Computed values

According to r2SCAN with HSE06 band edges, the point defect N_{P} in gamma-MnP4 (site 4a at 0.29 0.06 0.52) has a transition level above valence band (0/-1) of 1.22 eV and a transition level below conduction band (0/-1) of 0.50 eV.
At the r2SCAN with HSE06 band edges level, the point defect V_{F} in matlockite-type SrClF shows a unpaired electrons (charge +1) of 0.00, a unpaired electrons (charge 0) of 1 and a unpaired electrons (charge -1) of 0.00.
According to r2SCAN+rVV10 with HSE06 band edges, the point defect N_{Te} in AgMg2AlTe4 (I-42m) has a unpaired electrons (charge 0) of 1 and a unpaired electrons (charge -1) of 0.00.
At the r2SCAN+rVV10 with HSE06 band edges level, the point defect S_{i} in BiPS4 (Ibca) shows a zero phonon line (electron capture at charge +1) of 1.40 eV, a relaxation energy (electron capture at charge +1) of 0.42 eV, a mean phonon energy (electron capture at charge +1) of 34 meV, a lower bound on the Huang Rhys factor (electron capture at charge +1) of 12.5, a classical barrier to nonradiative capture (electron capture at charge +1) of 0.56 eV and an emission peak if radiative (electron capture at charge +1) of 0.98 eV.
At the r²SCAN level, the (0001) surface of ZnIrF6 (R-3) (top layer a half layer of Zn, then 3 F) shows a surface energy of 0.56 J/m2.
At the r2SCAN with HSE06 band edges level, interstitial H in HgBeS2 (I-42d) shows a unpaired electrons (charge +1) of 0.00, a unpaired electrons (charge 0) of 1 and a unpaired electrons (charge -1) of 0.00.
According to HSE06, the (010) surface of beta-Rb2C2O4 (top layer RbO, then C, from the bulk band edges) has an ionization energy of 6.03 eV.
According to r2SCAN with HSE06 band edges, the point defect Ho_{Al} in Al4C2SeS (I-4) (remark: 4f levels left out) has a transition level above valence band (+2/+1) of 0.18 eV, a transition level below conduction band (+2/+1) of 2.11 eV, a transition level above valence band (+1/0) of 0.84 eV and a transition level below conduction band (+1/0) of 1.45 eV.
According to r²SCAN, Ti2In2N (R-3m) has a volume of 16.5 Å³/atom.
At the r2SCAN with HSE06 band edges level, the point defect V_{O} in normal spinel Mg2TiO4 (Fd-3m) shows a zero phonon line (electron capture at charge +2) of 3.87 eV, a relaxation energy (electron capture at charge +2) of 0.73 eV, a mean phonon energy (electron capture at charge +2) of 78 meV, a lower bound on the Huang Rhys factor (electron capture at charge +2) of 9.3, a classical barrier to nonradiative capture (electron capture at charge +2) of 3.39 eV and an emission peak if radiative (electron capture at charge +2) of 3.14 eV.
According to r²SCAN, the (001) surface of RuSbS (P21/c) (ending in Sb over S, from the bulk band edges) has an ionization energy of 4.93 eV.
At the r²SCAN level, the (010) surface of double perovskite NaPr2IrO6 (top layer O, then O and Pr) shows a surface energy of 1.32 J/m2.